When an O atom (bonded to 3 Ga at 1.85 to 1.91 Å) in amorphous In-Ga-O with In:Ga = 1:2 (pristine, quenched model 7) is calculated with LAK on r²SCAN geometries (remark: such values missed their lab check; a learned potential made the glass), the ¹⁷O quadrupole coupling constant (C_Q) is 5.25 MHz.
We ran LAK on r²SCAN geometries on an O atom (bonded to 1 In and 2 Zn; 1.55 Å from the defect) at interstitial H (charge -1; as a hydroxyl; nearest metals Zn at 2.4 Å, Zn at 2.6 Å, Zn at 2.7 Å, Zn at 2.9 Å and Zn at 3.0 Å) in amorphous In-Zn-O with In:Zn = 1:5 (remark: such values missed their lab check; a learned potential made the glass; it may ionize in a larger cell; metals trap two of the electrons, and in HSE06 such forms are almost never as stable as charge +1) and found that its ¹⁷O quadrupole coupling constant (C_Q) is 2.80 MHz.
When an O atom (bonded to 4 Zn; 2.54 Å from the defect) at an O vacancy with one H 3.7 Å away (charge -1; as H on metal; the missing O was bonded to 4 Zn; the metals nearest to the vacant site are Zn at 1.3 Å, Zn at 1.7 Å, Zn at 1.7 Å, Zn at 2.8 Å and In at 3.3 Å) in amorphous In-Zn oxide (In:Zn = 1:3) is calculated with r²SCAN (remark: such values missed their lab check; a learned potential made the glass; it may ionize in a larger cell; metals trap two of the electrons, and in HSE06 such forms are almost never as stable as charge +1; includes a lasting rearrangement of the glass), the ¹⁷O quadrupole coupling constant (C_Q) is -1.74 MHz and the asymmetry parameter of the nuclear quadrupole interaction is 0.49.
We ran LAK on r²SCAN geometries on an O atom (bonded to 2 In and 1 Ga; 3.78 Å from the defect) at interstitial H (charge -1; as a hydroxyl; nearest metals In at 2.6 Å, In at 2.6 Å, Ga at 2.8 Å, Ga at 2.9 Å and In at 2.9 Å) in amorphous In-Ga-O with In:Ga = 2:1 (remark: such values missed their lab check; a learned potential made the glass; it may ionize in a larger cell; metals trap two of the electrons, and in HSE06 such forms are almost never as stable as charge +1; includes a lasting rearrangement of the glass) and found that its ¹⁷O quadrupole coupling constant (C_Q) is 4.83 MHz.